Simulation summary

MgNiFeSnSe4 (Pmm2) by HSE06+D3 (remark: the magnetic order is undecided) => largest atomic moment 3.63 μB, magnetisation 0.04 T, lead of parallel spins over the best other order -53 meV per magnetic atom
Nb₃Ni(310) slab (#223), non-spin-polarized by r2SCAN => work function 3.9 eV
Li3La3As4 (I-43d) by r2SCAN => magnetic moment 0.0 μB per atom
YNb3O6 (Cm) by HSE06 => calculated least direct gap 1.53 eV
Sc₃Hf₂Co₂Pd₄In₂Sb₃ (#119) by r2SCAN+rVV10 => magnetic moment 0.0 μB per atom
C-type GaP3O9 (Cc) by r2SCAN => magnetic moment 0.0 μB per atom
FeF₃ (#140) by r2SCAN+U => largest atomic moment 4.08 μB, magnetisation 0.00 T, lead of parallel spins over the best other order -161.9 meV per magnetic atom; vs lab value: FeF3 (R-3c): saturation magnetisation 0.004 T (300 K, weak ferromagnetic moment); FeF3 (pyrochlore, Fd-3m): ordered moment 3.32 μB (for Fe, neutron diffraction)
FrWCl₇ (#2) by r2SCAN => density 3.53 g/cm³, energy above competing phases 16 meV/atom